First-principles data

carbon dioxide (Ima2, No. 46) was studied in DFT (PBEsol), where its formation energy equals -1.0 eV per atom. Within DFT (PBEsol), rock-salt tin telluride (Fm-3m, No. 225) ((110) biaxial strain, ε∥ = +2%, ε⊥ = 0) is found to have a mean distance to the nearest neighbour of 3.169 Å, a shortest distance from Sn to its first shell of neighbours of 3.169 Å and a longest distance from Sn to its first shell of neighbours of 3.201 Å. ordered W0.5Mo0.5 (Cmme, No. 67) (biaxially strained by +1% in the (010) plane) was studied in DFT (PBE) (remark: without LO-TO splitting), where its highest zone-center phonon frequency equals 240 cm⁻¹. Within DFT (PBE), Ce4AuPdCu2 (Pmmm) (at 2 GPa) is found to have a lattice constant a of 4.148 Å, a lattice constant b of 6.356 Å, a lattice constant c of 6.347 Å, a density of 9.833 g/cm³, a mean distance to the nearest neighbour of 2.948 Å and a shortest distance from Pd to its first shell of neighbours of 3.095 Å. TiBiFe2O6 (R3, No. 146) was studied in hybrid DFT (HSE06), where its net magnetic moment equals 0.1 μB per atom. Within DFT (PBEsol), Ba2ZrRuO6 (P4/mmm, No. 123) is found to have a calculated band gap of 0.0 eV. RuMoCN (P-6m2) (at 6 GPa) was studied in DFT (PBEsol), where its change in volume equals -1.658 %. Within DFT-LDA, C14 Laves phase NbFe2 ((0001) biaxial strain, ε∥ = -4.5%, ε⊥ = 0) is found to have a density of states within about 0.4 eV of the Fermi level of 1.220 states/eV per atom, a spin polarisation near the Fermi level of 4.00 % and a largest spin moment on one atom of 0.414 μB. nickel oxide (R-3m, No. 166) was studied in WC, where its largest spin moment on one atom equals 1.325 μB. In the lab, NiO (R-3m) shows an ordered moment of 2 μB (rhombohedral, for Ni, neutron diffraction). α-beryllium oxide (under uniaxial strain of +3% in the [0001] direction) was studied in DFT (PBEsol), where its calculated smallest direct gap equals 7.147 eV. As measured, unstrained BeO (P63mc) has a band gap of 10.6 eV. TiFe (Pm-3m, No. 221) was studied in DFT (PBEsol), where its mean Fermi velocity equals 4.219 10⁵ m/s. Within DFT (PBEsol), CuPt-ordered InP0.5As0.5 ((0001) biaxial strain, ε∥ = +2%, ε⊥ = 0) is found to have a lowest optical phonon at the zone centre (negative if imaginary) of 48.19 cm⁻¹. WSiC2 (P3m1, No. 156) (P3m1 site ordering, fraction of unlike pairs = 25%) was studied in DFT (PBE) (remark: doubtful: it includes the strain energy of another functional's geometry), where its formation energy equals 0.2 eV per atom. K2MnNiF7 (Imma) was studied in DFT (r2SCAN), where its net magnetic moment equals 0.2 μB per atom. Within LDA+U, H4MnO2BrCl (Cm, No. 8) (under uniaxial strain of +1.5% in the [010] direction) is found to have a largest spin moment on one atom of 4.502 μB. Within DFT (PBEsol), molybdenum is found to have a bulk modulus of 280 GPa. In the lab, it shows a bulk modulus of 261.2 GPa (bcc, polycrystal, 298 K).